DFT results

Crystal; Space group; Case; Functional; Mean distance to the nearest neighbour [Å]; Shortest distance from Nb to its first shell of neighbours [Å]; Longest distance from Nb to its first shell of neighbours [Å]
NbPd2; Immm, no. 71; biaxially strained by -3% in the (100) plane, cell otherwise fixed; r²SCAN; 2.719; 2.719; 2.827